Task: estimate the GGA-PBE result for potassium perchlorate (KClO₄) in P-4.
Answer: magnetic moment per atom 0.00 μB per atom

Q: What does r²SCAN give for Mg7Au in C2/m?
A: The magnetic moment per atom is 0.00 μB per atom.

Q: What does r²SCAN give for NaLi₈NSe₃ in Pm-3m?
A: The magnetic moment per atom is 0.00 μB per atom.

Q: What does r²SCAN give for double perovskite Sr₂NdBiO₆ (remark: 4f moments left out)?
A: The magnetic moment per atom is 0.00 μB per atom.

Q: What does GGA-PBE give for aluminum orthoborate (AlBO₃) in I-4m2?
A: The magnetic moment per atom is 0.00 μB per atom.

Task: estimate the r2SCAN+rVV10 result for FeRe2O8 in C2/m.
Answer: magnetic moment per atom 0.36 μB per atom

Task: estimate the r²SCAN result for Ag₂Hg₃S₄ in I222.
Answer: magnetic moment per atom 0.00 μB per atom

Task: estimate the r2SCAN+rVV10 result for CaFeSi in P4/nmm.
Answer: magnetic moment per atom 0.00 μB per atom

Task: estimate the r²SCAN result for Rb7Br9 in P2/m.
Answer: magnetic moment per atom 0.00 μB per atom

Task: estimate the GGA-PBEsol result for CaMnN₂ in I-42d.
Answer: magnetic moment per atom 0.00 μB per atom

Q: What does GGA-PBE give for SrBiO₂Br in Cmcm?
A: The magnetic moment per atom is 0.00 μB per atom.

Task: estimate the r2SCAN+U result for Rb₃MnO₄ in P2₁/m (remark: the magnetic order is undecided).
Answer: magnetic moment per atom 0.25 μB per atom

Q: What does HSEsol give for CsInSn₂Se₆ in P1?
A: The magnetic moment per atom is 0.00 μB per atom.

Task: estimate the r²SCAN result for Tl2ThOF4 in Amm2.
Answer: magnetic moment per atom 0.00 μB per atom

Q: What does r2SCAN+U+rVV10 give for thallium cobalt trichloride (TlCoCl₃) in Pnma?
A: The magnetic moment per atom is 0.00 μB per atom.

Q: What does r2SCAN+U give for CuMg₄Ni₂O₈ in P-1?
A: The magnetic moment per atom is 0.00 μB per atom.